compound & symmetry & system & functional & remark & result \\
\hline
orthorhombic CuNiF$_{4}$ & Cmmm, #65 & +1.5% uniaxial deformation along [100] & GGA-PBE & doubtful & DOS within ~0.2 eV of E$_{F}$ 0.617 states/eV per atom; spin polarization around the Fermi energy 93.97 %; max. atomic spin moment m$_{s}$ 1.563 μB; E$_{strain}$ 1.788 meV atom⁻¹; uniaxial tensile stress (negative in compression) 2.327 GPa \\
orthorhombic Co$_{2}$PtNi & Pmmm, #47 & - & vdW-DF-cx & - & DOS within ~0.2 eV of E$_{F}$ 1.148 states/eV per atom; average Fermi velocity 2.780 10⁵ m/s; spin polarization around the Fermi energy -71.47 %; max. atomic spin moment m$_{s}$ 1.728 μB \\